Computed values

Calculations on LiLaIn$_6$ [P4/mmm, No. 123] with DFT-r2SCAN yield a density of states within about 0.4 eV of the Fermi level of 0.434 states/eV per atom.

Calculations on the (010) surface of InGa2AlP4 [Cm] (5.9 Å film) with DFT-PBEsol yield a surface energy of 0.79 J/m².

Calculations on the (100) surface of theta-Al2O3 [C2/m] (17.4 Å film) with DFT-PBE yield an ionization potential of 6.83 eV.

With PET-OMat-S (machine-learned potential), we obtain for Mg substituting for Li in rock-salt LiCl [Fm-3m] (1 in 16) a substitution energy of 2.22 eV.

With DFT-HSE06, we obtain for a two-dimensional (2D) nanosheet of CdI2-type HfSe$_2$ (4-layer) a calculated band gap of 1.04 eV. Experiment gives bulk HfSe2 (CdI2 type, P-3m1) a band gap of 1.13 eV (indirect, optical absorption).

Calculations on IrCo$_3$ [Cmc2$_1$, No. 36] with DFT-PBE yield a volume of 12.0 Å³ per atom.

Calculations on the (010) face of ordered PtGe$_{0.5}$Si$_{0.5}$ [P2$_1$/m, No. 11] (slab thickness = 3.7 Å) with DFT (LDA) yield a work function of 5.05 eV.

With revPBE, we obtain for the (100) face of tetragonal HfO$_2$ (slab thickness = 3.6 Å) an electron affinity of 1.84 eV. In the lab, HfO2 (phase not stated) shows an electron affinity of 2.5 eV.

Calculations on ordered AlTe$_{0.5}$Se$_{0.5}$ [P-6m2, No. 187] with r2SCAN+D4 yield a volume of 28.3 Å³ per atom.

Calculations on the (110) surface of TaW3 [Fm-3m] (6.7 Å film) with DFT (LDA) yield a surface energy of 3.65 J/m².

With PBE+D3(BJ), we obtain for Nb$_2$W$_2$S$_7$Se [Pm, No. 6] a mean distance from Nb to its 6 nearest neighbours of 2.470 Å.

With DFT (LDA), we obtain for a neutral vacant Pb site in CsPbBr$_3$ [I4/mcm, No. 140] (30-atom supercell, elemental reference states) a formation energy of 2.98 eV.

Calculations on Si5Ge2Sn3 [Cm] with DFT-PBEsol yield a lattice constant a of 21.41 Å, a lattice constant b of 4.078 Å, a lattice constant c of 5.755 Å, a density of 4.400 g/cm³, a mean distance to the nearest neighbour of 2.449 Å and a β of the conventional cell of 105.4 °.

With PBE+D3(BJ), we obtain for W$_4$S$_3$O$_5$ [Cm, No. 8] a volume of 14.5 Å³ per atom.

With PBE0@PBE, we obtain for the (111) face of C [Fd-3m, No. 227] (film thickness: 4.1 Å, termination: H) a calculated band gap of 4.52 eV. Experiment gives C (diamond, Fd-3m) a band gap of 5.45 eV (undoped).

Calculations on Hf substituting for La in LaLiOS [P4/nmm] (25% Hf) with WC (remark: doubtful) yield a net spin moment of the cell of 0.123 μB and a largest spin moment on one atom of 0.063 μB.